{"formula": "HfSi2C3", "sg": "P3m1", "case": "substitutional Al on the Si site (site 4 of 4), dopant: Al, 6.25%", "xc": "TASK", "remark": "doubtful: the moment doesn't fit the electron count, so bands are partly filled on this k-mesh", "net spin moment of the cell [μB]": 0.750, "largest spin moment on one atom [μB]": 0.043}
{"formula": "Pt5Se8Te2", "sg": "P3m1", "xc": "rVV10", "density of states within about 0.4 eV of the Fermi level [states/eV per atom]": 0.360}
{"formula": "WCr4Ga", "sg": "F-43m", "case": "Pb substituting for Ga, 1 in 4", "xc": "DFT-PBEsol", "substitution energy [eV]": 2.24}
{"formula": "Ba3CaRu2O9", "sg": "P63/mmc", "case": "substitutional Mo on the Ru site, on 1 of 4 sublattice sites", "xc": "DFT-PBEsol", "remark": "not the ground state", "computed widest gap near the Fermi level [eV]": 0.210, "computed gap between filled and empty levels [eV]": 0.210}
{"formula": "RuBiSb (0 1 0) surface", "sg": "P21/c", "case": "6.8 Å thick film", "xc": "DFT-PBEsol", "work function [eV]": 4.48}
{"formula": "MgSc2In", "sg": "P4/mmm", "case": "Cd substituting for In, 1 in 8", "xc": "HISS", "density of states within about 0.4 eV of the Fermi level [states/eV per atom]": 0.463}
{"formula": "Ti6C3O2", "sg": "C2/m", "xc": "DFT-PBEsol", "density of states within about 0.4 eV of the Fermi level [states/eV per atom]": 0.363}
{"formula": "CuInS2 (0 1 0) surface", "sg": "Pna21", "case": "3.9 Å thick film", "xc": "DFT-PBEsol", "ionization energy [eV]": 5.19, "expt.": "CuInS2 (I-42d): ionisation energy = 5.05 eV"}
{"formula": "VRu3", "case": "thin (111)-oriented layer, thickness ≈ 9 Å, Ir substituted for the outermost Ru", "xc": "DFT (LDA)", "work function [eV]": 5.34}
{"formula": "CaCO3-IIIb", "case": "neutral Ca vacancy (8-fold site), 40-atom supercell", "xc": "DFT-HSE06", "computed widest gap near the Fermi level [eV]": 5.973, "computed gap between filled and empty levels [eV]": 0.064, "net spin moment of the cell [μB]": 2, "largest spin moment on one atom [μB]": 0.310}
{"formula": "GdFe2B2 (1 0 0) surface", "sg": "I4/mmm", "case": "3.6 Å thick film", "xc": "PBEsol+SOC", "density of states within about 0.2 eV of the Fermi level [states/eV per atom]": 0.686, "largest spin moment on one atom [μB]": 6.637, "largest orbital moment on one atom, in size [μB]": 0.084}
{"formula": "La6GeTe3S2 (0 1 0) surface", "sg": "C2/m", "case": "12.9 Å thick film", "xc": "DFT-r2SCAN", "work function [eV]": 2.44}
{"formula": "NbMoSi", "sg": "Pnma", "xc": "SCAN+rVV10", "density of states within about 0.4 eV of the Fermi level [states/eV per atom]": 0.633}
{"formula": "La2LuScO6", "sg": "P3m1", "case": "(11-20) surface, 7.4 Å film", "xc": "DFT-HSE06", "electron affinity [eV]": 0.95}
{"formula": "ordered ZnS0.5Se0.5", "sg": "Pm", "case": "substitutional P on the S site (site 3 of 3), on 1 of 6 sublattice sites", "xc": "v2-sregTM", "computed widest gap near the Fermi level [eV]": 1.668, "computed gap between filled and empty levels [eV]": 0.000}
{"formula": "BaNiSi", "sg": "P4/nmm", "xc": "rMS-RPBEl", "remark": "doubtful: it includes the strain energy of another functional's geometry", "formation energy [eV/atom]": -0.45}
{"formula": "MgBeC2N4", "sg": "C222", "xc": "DFT-r2SCAN", "energy of mixing from BeCN2 and MgCN2 in the I-4m2 structure [meV/atom]": -0.719}
{"formula": "GaSH", "sg": "P1", "case": "substitutional Cd on the Ga site (site 2 of 2), on 1 of 8 sublattice sites", "xc": "r2SCAN+D3(BJ)", "computed widest gap near the Fermi level [eV]": 1.590, "computed gap between filled and empty levels [eV]": 0.182}
{"formula": "ZnGeO3", "sg": "Pnma", "case": "Se substituting for Zn, 1 in 8", "xc": "DFT-HSE06", "computed widest gap near the Fermi level [eV]": 2.065, "computed gap between filled and empty levels [eV]": 1.459}
{"formula": "Ni4In3Bi3", "sg": "Pm", "xc": "PET-OMat-S (machine-learned potential)", "bulk modulus [GPa]": 69}
{"formula": "ordered Hf0.6Zr0.4Se1.2Te0.8", "sg": "P3m1", "case": "neutral Zr vacancy (site 2 of 2), 45-atom supercell, referenced to the pure elements", "xc": "rVV10", "remark": "doubtful", "formation energy [eV]": 4.25}
{"formula": "double perovskite MgLa2RhO6 (0 1 0) surface", "case": "8.4 Å thick film", "xc": "DFT-r2SCAN", "largest spin moment on one atom [μB]": 0.534}
{"formula": "C54 TiSi2", "case": "substitutional Ru on the Ti site, on 1 of 12 sublattice sites", "xc": "DFT-HSE06", "density of states within about 0.4 eV of the Fermi level [states/eV per atom]": 0.229}
{"formula": "In2Al2NP3", "sg": "P3m1", "case": "neutral In vacancy (next to 3 N and 1 P), 32-atom supercell", "xc": "DFT (LDA)", "remark": "doubtful: the moment doesn't fit the electron count, so bands are partly filled on this k-mesh", "computed gap between filled and empty levels [eV]": 0.000}